Simulation summary

HSE06 gives Zn5Te4S (I-4, No. 82) a calculated least direct gap of 2.36 eV.